DFT (r2SCAN) run on CaIn4 (C2/m) finished: shortest In–In distance = 2.82 Å, nearest-neighbour bond length d(Ca–In) = 3.34 Å
DFT (r2SCAN) run on MgNiPt6 (P4/mmm) finished: nearest-neighbour bond length d(Ni–Pt) = 2.72 Å, shortest Pt–Pt distance = 2.72 Å, nearest-neighbour bond length d(Mg–Pt) = 2.75 Å
DFT (r2SCAN) run on intermetallic ScCoAl₃ (Pnma) finished: nearest-neighbour bond length d(Co–Al) = 2.33 Å, nearest-neighbour bond length d(Sc–Co) = 2.87 Å
DFT (r2SCAN) run on intermetallic CaYGa₂ (P4/mmm) finished: nearest-neighbour bond length d(Y–Ga) = 3.09 Å, nearest-neighbour bond length d(Ca–Ga) = 3.16 Å
DFT (r2SCAN) run on lanthanum gallium germanide LaGa₂Ge₂ (P3̄m1) finished: nearest-neighbour bond length d(Ga–Ge) = 2.54 Å, nearest-neighbour bond length d(La–Ge) = 3.16 Å
DFT (r2SCAN) run on FeRuIrGe (F-43m) finished: nearest-neighbour bond length d(Fe–Ir) = 2.60 Å, nearest-neighbour bond length d(Fe–Ru) = 2.60 Å, nearest-neighbour bond length d(Ru–Ge) = 2.60 Å
DFT (r2SCAN) run on NiPdBi2 (P-3m1) finished: nearest-neighbour bond length d(Ni–Bi) = 2.73 Å, nearest-neighbour bond length d(Ni–Pd) = 2.76 Å
r²SCAN+U run on francium silver iron fluoride Fr₂AgFeF₆ (Fm3̄m) finished: nearest-neighbour bond length d(Fe–F) = 1.96 Å, nearest-neighbour bond length d(Ag–F) = 2.51 Å, nearest-neighbour bond length d(Fr–F) = 3.18 Å
DFT (r2SCAN) run on LiAcO(TeO3) (P21/m) finished: nearest-neighbour bond length d(Li–O) = 1.88 Å, nearest-neighbour bond length d(Te–O) = 1.89 Å, nearest-neighbour bond length d(Ac–O) = 2.44 Å
r²SCAN+rVV10 run on vacancy-ordered double perovskite cesium titanium(IV) chloride finished: nearest-neighbour bond length d(Ti–Cl) = 2.35 Å, nearest-neighbour bond length d(Cs–Cl) = 3.59 Å
DFT (r2SCAN) run on intermetallic Sr₃InGa (Cmcm) finished: nearest-neighbour bond length d(Sr–Ga) = 3.38 Å, nearest-neighbour bond length d(Sr–In) = 3.40 Å
DFT (r2SCAN) run on intermetallic Ca₃In₂Ga (P3̄m1) finished: nearest-neighbour bond length d(Ca–Ga) = 3.24 Å, nearest-neighbour bond length d(Ca–In) = 3.25 Å
r²SCAN+rVV10 run on NbS3 (Cmcm) finished: shortest S–S distance = 2.32 Å, nearest-neighbour bond length d(Nb–S) = 2.51 Å
r²SCAN+rVV10 run on gallium chromium telluride GaCr₂Te₄ (Fd3̄m) finished: nearest-neighbour bond length d(Ga–Te) = 2.68 Å, nearest-neighbour bond length d(Cr–Te) = 2.76 Å
DFT (r2SCAN) run on intermetallic Ca₄AgIn₁₂ (Im3̄m) finished: nearest-neighbour bond length d(Ag–In) = 2.79 Å, shortest In–In distance = 3.12 Å, nearest-neighbour bond length d(Ca–In) = 3.38 Å
DFT (r2SCAN) run on VPd9Sb2 (P4/mmm) finished: shortest Pd–Pd distance = 2.74 Å, nearest-neighbour bond length d(V–Pd) = 2.74 Å, nearest-neighbour bond length d(Pd–Sb) = 2.81 Å
DFT (r2SCAN) run on thallium aluminum oxide TlAlO₂ (R32) finished: nearest-neighbour bond length d(Al–O) = 1.76 Å, nearest-neighbour bond length d(Tl–O) = 2.74 Å
DFT (r2SCAN) run on thallium silver fluoride TlAgF₂ (Amm2) finished: nearest-neighbour bond length d(Ag–F) = 2.31 Å, nearest-neighbour bond length d(Tl–F) = 2.35 Å
DFT (r2SCAN) run on nickel germanide NiGe₆₄ (R3̄m) finished: nearest-neighbour bond length d(Ni–Ge) = 2.41 Å, shortest Ge–Ge distance = 2.45 Å
DFT (r2SCAN) run on double perovskite Ba₂LuReO₆ finished: nearest-neighbour bond length d(Re–O) = 1.97 Å, nearest-neighbour bond length d(Lu–O) = 2.19 Å, nearest-neighbour bond length d(Ba–O) = 2.94 Å
DFT (r2SCAN) run on CeEuCu4Si4 (P4/mmm) finished: shortest Si–Si distance = 2.39 Å, nearest-neighbour bond length d(Cu–Si) = 2.40 Å, nearest-neighbour bond length d(Ce–Si) = 3.12 Å, nearest-neighbour bond length d(Eu–Si) = 3.12 Å
DFT (r2SCAN) run on silver germanide Ag₈Ge (I4/mmm) finished: shortest Ag–Ag distance = 2.90 Å, nearest-neighbour bond length d(Ag–Ge) = 2.90 Å
DFT (r2SCAN) run on Mn2NiPt9 (P4/mmm) finished: nearest-neighbour bond length d(Ni–Pt) = 2.73 Å, shortest Pt–Pt distance = 2.73 Å, nearest-neighbour bond length d(Mn–Pt) = 2.75 Å
DFT (r2SCAN) run on Ca2MnNi2 (C2/m) finished: shortest Ni–Ni distance = 2.40 Å, nearest-neighbour bond length d(Mn–Ni) = 2.46 Å, nearest-neighbour bond length d(Ca–Ni) = 2.97 Å
DFT (r2SCAN) run on intermetallic Rh₅ZnGa₆ (Immm) finished: nearest-neighbour bond length d(Rh–Ga) = 2.54 Å, nearest-neighbour bond length d(Rh–Zn) = 2.59 Å
DFT (r2SCAN) run on LiSb(BO3)2 (P21/c) finished: nearest-neighbour bond length d(B–O) = 1.37 Å, nearest-neighbour bond length d(Sb–O) = 1.97 Å, nearest-neighbour bond length d(Li–O) = 2.10 Å
r²SCAN+rVV10 run on BaIn4Se7 (Pmn21) finished: nearest-neighbour bond length d(In–Se) = 2.55 Å, nearest-neighbour bond length d(Ba–Se) = 3.47 Å
DFT (r2SCAN) run on Ti₃NiIr₂In₂Ga (Amm2) finished: nearest-neighbour bond length d(Ni–Ga) = 2.36 Å, nearest-neighbour bond length d(Ni–In) = 2.57 Å, nearest-neighbour bond length d(Ir–Ga) = 2.63 Å, nearest-neighbour bond length d(Ti–Ir) = 2.67 Å
r²SCAN+rVV10 run on calcium superoxide (Ca(O₂)₂) (P2/m) finished: shortest O–O distance = 1.21 Å, nearest-neighbour bond length d(Ca–O) = 2.39 Å
r²SCAN+U run on MnSeO4 (Pmn21) finished: nearest-neighbour bond length d(Se–O) = 1.63 Å, nearest-neighbour bond length d(Mn–O) = 2.14 Å
DFT (r2SCAN) run on EuGaTeO₆ (P312) finished: nearest-neighbour bond length d(Te–O) = 1.93 Å, nearest-neighbour bond length d(Ga–O) = 1.98 Å, nearest-neighbour bond length d(Eu–O) = 2.36 Å
DFT (r2SCAN) run on intermetallic V₄W₃Mo (Pmmm) finished: nearest-neighbour bond length d(V–Mo) = 2.64 Å, nearest-neighbour bond length d(V–W) = 2.65 Å